Simulation summary

crystal, space group, case, method, remark, result, experimental value
delta-TiH2, Fm-3m, -, DFT-PBEsol, -, density 3.953 g/cm³; mean distance to the nearest neighbour 1.895 Å; lattice constant a 4.376 Å; mean distance from the Ti site to its 8 nearest neighbours 1.895 Å, "density 3.738 g/cm³ (fcc, X-ray density), a = 4.454 Å (high-temperature form, above 37 C)"
rhombohedral GeTe, -, -, PW91, -, hole mass (harmonic mean over directions) 0.213 m_e, "hole mass 0.3 m_e (2e+20 carriers per cm³, density-of-states)"
Al2YSi2, P-3m1, -, DFT (LDA), -, computed band gap 0.00 eV, "band gap 0 eV (CaAl2Si2 type, a metal, no gap)"
Ga2ScYN4, P4mm, -, mBJ, doubtful, mean electron effective mass 0.43 m_e, -
antifluorite Mg2Si, -, "uniaxial ε_[111] = +1.6%, ε⊥ = 0", WC, -, "energy relative to the unstrained cell 1.889 meV/atom; uniaxial stress, positive in tension 1.776 GPa", -
NaZnP, P4/nmm, -, DFT-PBEsol, -, volume 18.3 Å³/atom, -
HfScB4, Pmmm, -, DFT (LDA), -, computed band gap 0.00 eV, -
SnPt2Hf, Fm-3m, -, MACE-MPA-0 (machine-learned potential), -, formation energy -0.76 eV/atom, -